MACE-MPA-0 (machine-learned potential) run on HgZn2Te3 in Imm2, orthorhombic finished: lowest zone-center optical phonon frequency (negative if imaginary) = 33.74 cm⁻¹
PET-OMat-S (machine-learned potential) run on Sc4AsSe3 in I4/mmm, tetragonal finished: lowest zone-center optical phonon frequency (negative if imaginary) = 64.35 cm⁻¹
PBEsol run on CsKNa2Te2 in P-3m1, trigonal finished: lowest zone-center optical phonon frequency (negative if imaginary) = 44.09 cm⁻¹, mean electronic dielectric constant ε_∞ = 4.450, n_avg (long-wavelength limit, mean over directions) = 2.110
PET-OMat-S+D3(BJ) (machine-learned potential) run on ZrSn2S5Se in Cm, monoclinic finished: lowest zone-center optical phonon frequency (negative if imaginary) = 34.96 cm⁻¹
PBEsol run on CoPt2Ge4 in C2/m, monoclinic finished: lowest zone-center optical phonon frequency (negative if imaginary) = 79.17 cm⁻¹
SevenNet-l3i5 (machine-learned potential) run on Sc3GaO in P63/mmc, hexagonal finished: lowest zone-center optical phonon frequency (negative if imaginary) = -83.52 cm⁻¹
PET-MAD-S 1.6 (machine-learned potential) run on LiLuTe2 in P-3m1, trigonal finished: lowest zone-center optical phonon frequency (negative if imaginary) = 97.18 cm⁻¹
MACE-MPA-0 (machine-learned potential) run on CaSn2Te3 in P-3m1, trigonal finished: lowest zone-center optical phonon frequency (negative if imaginary) = 30.63 cm⁻¹
PBEsol run on Ag2Te3S in Cc, monoclinic finished: lowest zone-center optical phonon frequency (negative if imaginary) = 21.70 cm⁻¹
PBEsol run on La3Cu2 in I4/mmm, tetragonal finished: lowest zone-center optical phonon frequency (negative if imaginary) = 53.63 cm⁻¹
PBEsol run on Cs2SrZn2Se4 in C2/m, monoclinic finished: lowest zone-center optical phonon frequency (negative if imaginary) = 45.30 cm⁻¹
EAM (force field) run on ZrAgAl in Cmcm (remark: doubtful: it relaxed to a cell whose proportions differ from the given one's by over 8%) finished: lowest zone-center optical phonon frequency (negative if imaginary) = 19.31 cm⁻¹
PBEsol run on Sc2FeAl4Ge2 in I4/mmm, tetragonal finished: lowest zone-center optical phonon frequency (negative if imaginary) = 93.66 cm⁻¹
PET-OMAD-S (machine-learned potential) run on MgIn8 in I4/mmm, tetragonal (remark: doubtful: it relaxed to a cell whose proportions differ from the given one's by over 8%) finished: lowest zone-center optical phonon frequency (negative if imaginary) = 37.48 cm⁻¹
PBEsol run on In4PAs3 in R-3m, rhombohedral finished: lowest zone-center optical phonon frequency (negative if imaginary) = 54.30 cm⁻¹
SevenNet-0+D3(BJ) (machine-learned potential) run on Zn3STe2 in Imm2 finished: lowest zone-center optical phonon frequency (negative if imaginary) = 44.98 cm⁻¹